Computed values

According to MACE-MPA-0 (machine-learned potential), IrSiTi (P-62m) has a volume of 14.5 Å³/atom.